Simulation summary

## AlB2-type hafnium diboride
DFT-PBEsol results
room-temperature resistivity: 4.7 μΩ·cm
observed: resistivity 10.6 μΩ cm (298 K)

## Na2SrPbBr6 (space group R3)
DFT-r2SCAN results
remark: without LO-TO splitting
ω_max(Γ): 156 cm⁻¹

## CuC4N2H4Cl2 (space group C2/m), at 6 GPa
vdW-DF2 results
largest local magnetic moment (spin contribution): 0.516 Bohr magnetons

## B5P4Sb (space group Imm2)
DFT-PBEsol results
GH: 141.1 GPa
Hill Young's modulus EH: 323.9 GPa
Poisson's ratio (Voigt–Reuss–Hill average): 0.148
HV (empirical estimate): 21.31 GPa
aggregate compressional wave velocity VP: 9.302 km s⁻¹

## Al5AsSb4 (space group R3m), +1.5% shear deformation between [0001] and [11-20]
DFT-PBEsol results
total energy per atom referenced to zero strain: 0.525 meV/atom
shear stress τ: 0.402 GPa

## Ti5Pt3 (space group P4/mmm)
DFT-PBEsol results
density of states within about 0.2 eV of the Fermi energy: 1.021 states/eV per atom
GH: 48.71 GPa
Hill Young's modulus EH: 134.1 GPa
elastic stiffness c11: 213.1 GPa
elastic stiffness c12: 185.7 GPa
elastic stiffness c13: 148.5 GPa

## Al3NPAs (space group Imm2), at 10 GPa
PET-MAD-S 1.6 (machine-learned potential) results
Tr(κL)/3 at room temperature: 37.16 W/(m K)
direction-averaged lattice contribution to the thermal conductivity at room temperature with every element isotopically pure: 37.16 W/(m K)

## stannous sulfide (space group I4_1md)
DFT-PBEsol results
density: 5.252 g/cm³
average nearest-neighbor distance: 2.860 Å
unit-cell edge length a: 3.709 Å
lattice constant c: 13.86 Å
mean Sn-site bond distance (CN = 6): 2.898 Å
observed: SnS (Pnma): density 5.08 g/cm³ (288 to 298 K)